With r2SCAN meta-GGA, we obtain for orthorhombic La₂Pt(013) (Pnma) a work function φ of 2.54 eV.
Calculations on C11b NbSi₂(103) with r2SCAN meta-GGA yield a work function φ of 4.39 eV. In the lab, NbSi2 (P6222) shows a work function of 4.34 eV.
Calculations on orthorhombic Ba₅Au₆(111) (Cmmm) with r2SCAN meta-GGA yield a work function φ of 2.41 eV.
Calculations on orthorhombic VReN₃(041) (Cmcm) with r2SCAN meta-GGA yield a work function φ of 4.54 eV.
Calculations on tetragonal Hf₂TaN₂(001) (P4/nmm) with r2SCAN meta-GGA yield a work function φ of 1.81 eV.
Calculations on tetragonal NiPd₃(101) (P4/nmm) with r2SCAN meta-GGA yield a work function φ of 4.69 eV.
Calculations on cubic TiPd₁₂(310) (Im3̄) with r2SCAN meta-GGA yield a work function φ of 4.93 eV.
Calculations on cubic ScVOs₂(311) (Fm3̄m) with r2SCAN meta-GGA yield a work function φ of 3.40 eV.
Calculations on tetragonal TlCu₂Se₂(105) (I4/mmm) with r2SCAN meta-GGA yield a work function φ of 4.66 eV.
With r2SCAN meta-GGA, we obtain for tetragonal NiPtZn₂(101) (P4/mmm) (spin polarization neglected) a work function φ of 4.42 eV.
Calculations on the (100) surface of Pd6PtAu2Cd9 (Cmmm) with r2SCAN meta-GGA yield a work function φ of 4.35 eV.
With r2SCAN meta-GGA, we obtain for orthorhombic RhZnAl₂(110) (Cmme) a work function φ of 4.44 eV.
With r²SCAN+D4, we obtain for rhombohedral Sb₈Te₃(011̄8) (R3̄m) a work function φ of 4.24 eV.
Calculations on hexagonal MgIr₂(112̄2) (P6₃/mmc) with r2SCAN meta-GGA yield a work function φ of 4.57 eV.
Calculations on cubic Rh₂GaAl(211) (Fm3̄m) with r2SCAN meta-GGA yield a work function φ of 4.52 eV.
Calculations on the (001) surface of CsHf16Si16Sb8Te8 (C2/m) with r²SCAN+rVV10 yield a work function φ of 2.59 eV.
Calculations on cubic Hf₂MnIr(211) (Fm3̄m) (spin polarization neglected) with r2SCAN meta-GGA yield a work function φ of 3.61 eV.
With r2SCAN meta-GGA, we obtain for FeSi-type PtAl(210) a work function φ of 4.93 eV.
Calculations on orthorhombic Hf₆MnOs₅(011) (Immm) (spin polarization neglected) with r2SCAN meta-GGA yield a work function φ of 3.72 eV.
Calculations on tetragonal Ir₂HfIn(213) (I4/mmm) with r2SCAN meta-GGA yield a work function φ of 4.37 eV.
With r2SCAN meta-GGA, we obtain for the (001) surface of ThZrSb (P4/nmm) a work function φ of 2.45 eV.
Calculations on tetragonal LaTh(101) (P4/mmm) with r2SCAN meta-GGA yield a work function φ of 3.47 eV.
Calculations on trigonal Hf₃AsN₃(21̄1̄2) (P3̄1m) with r2SCAN meta-GGA yield a work function φ of 4.67 eV.
With r2SCAN meta-GGA, we obtain for cubic TaMnCo₂(211) (Fm3̄m) a work function φ of 4.09 eV.